Simulation summary

formula	case	method	remark	core-level W 4f7/2 binding energy (from the Fermi level, calibrated to one measured line) [eV]	core-level W 4f7/2 binding-energy shift (relative to the substrate's own line) [eV]
bare W(110)	surface W atom (bonded to 10 W, and to Cl and W of the adsorbate; 0.1 Å above the adsorbate-free surface's top heavy atom; one of 4 alike) beside reacted WCl6 (split into Cl4W (on W) and 2 × Cl (on W)), coverage 0.88 per nm²	RPBE ΔSCF on r2SCAN+rVV10 geometries	its lab check passed, but had no case like this; other products may be lower	31.38	-0.01